First-principles data

Al3Ni2Ru (space group P-3m1, No. 164) / DFT-HSE06 / formation energy -0.76 eV/atom
AlHf2 (space group I4/mmm, No. 139) / DFT (LDA) / formation energy -0.24 eV/atom
AlAs (aluminium arsenide) (space group P42/mnm, No. 136) / DFT (LDA) / formation energy -0.39 eV/atom [measured: AlAs (F-43m): formation enthalpy -27.8 kcal/mol, or -0.603 eV/atom (298 K)]
LaY5Sc2O12 (space group P1) / DFT-PBEsol / formation energy -3.62 eV/atom